First-principles data

Within HSEsol, Cu2TlAlSe2S2 [P1, #1] is found to have a mixing enthalpy with respect to I-4 Cu2TlAlSe4 and I-4 Cu2TlAlS4 of 2.911 meV atom⁻¹.